First-principles data

Compound & Symmetry & Functional & Calculated E$_{gap}$ [eV] \\
\hline
rhombohedral Hf$_{2}$AlC & R3m, #160 & HSE06 hybrid DFT & 0.00 \\